At the r²SCAN on HSE06 geometries level, the (Cl_O + Al_Zr) complex in m-ZrO2 (charge +1, spin 1/2, on the O site with 3 Zr at a mean 2.09 Å, about C1 symmetry, nucleus: O with 1 Al at 1.97 Å and 3 Zr at 2.18 to 2.60 Å, 2.65 Å from the atom with the most spin) (remark: this charge is never the stable one) shows an integrated spin magnetization in the atom's Voronoi volume of 0.061 electrons.
At the PBEsol on HSE06 geometries level, Pt on Ga's site in zinc-blende GaAs (F-43m) (charge 0, spin 3/2, about Td symmetry, nucleus: Ga with 4 As at 2.45 to 2.46 Å, 6.92 Å from the atom with the most spin, mean of 12 alike) (remark: the ground state is unsure) shows an integrated spin magnetization in the atom's Voronoi volume of 0.002 electrons.
According to DD-PBE0 on HSE06 geometries, the (H_i + La_Hf) complex in ordered Hf0.5Zr0.5O2 (Pc) (polar orthorhombic phase, Hf and Zr in alternate (001) planes, charge -1, spin 1/2, about C1 symmetry, nucleus: La with 8 O at 2.23 to 2.96 Å and 1 H at 2.46 Å, part of the defect, 3.43 Å from the atom with the most spin) (remark: this charge is never the stable one) has an integrated spin magnetization in the atom's Voronoi volume of 0.040 electrons.
At the DD-PBE0 on HSE06 geometries level, Ti_i in diamond cubic Si (charge 0, spin 1, about C3v symmetry, nucleus: Si with 4 Si at 2.33 to 2.36 Å, 4.8 Å from the atom with the most spin, mean of 3 alike) (remark: the ground state is unsure) shows an integrated spin magnetization in the atom's Voronoi volume of 0.010 electrons.
At the PBEsol on HSE06 geometries level, Mo_Si in 3C-SiC (3C polytype, charge 0, spin 1, about Td symmetry, nucleus: Si with 4 C at 1.88 to 1.89 Å, 5.34 Å from the atom with the most spin, mean of 12 alike) shows an integrated spin magnetization in the atom's Voronoi volume of 0.002 electrons.
At the DD-PBE0 on HSE06 geometries level, the (N_O + Hf_Al) complex in α-Al2O3 (R-3c) (charge +1, spin 1/2, about C1 symmetry, nucleus: Hf with 5 O at 1.97 to 2.14 Å and 1 N at 2.16 Å, part of the defect, 2.16 Å from the atom with the most spin) shows an integrated spin magnetization in the atom's Voronoi volume of 0.015 electrons.
At the PBEsol on HSE06 geometries level, Sn on P's site in zinc-blende GaP (F-43m) (charge +1, spin 1, about C3v symmetry, nucleus: Ga with 4 P at 2.35 to 2.38 Å, 5.98 Å from the atom with the most spin, mean of 6 alike) (remark: the ground state is unsure) shows an integrated spin magnetization in the atom's Voronoi volume of 0.016 electrons.
At the r²SCAN on HSE06 geometries level, the (P_Si + Mg_Si) complex in β-Si3N4 (P6_3/m) (charge 0, spin 1/2, about C1 symmetry, nucleus: P with 4 N at 1.57 to 1.69 Å, part of the defect, 3.56 Å from the atom with the most spin) shows an integrated spin magnetization in the atom's Voronoi volume of 0.001 electrons.